DFT results

Task: estimate the r2SCAN result for SrMgO<sub>2</sub> [P4/nmm].
Answer: density 4.372 g/cm^3, mean nearest-neighbour (NN) spacing 2.105 Å, lattice parameter along the a axis 3.817 Å, length of lattice vector c 7.504 Å and average of the 14 shortest interatomic distances from the Sr site 2.991 Å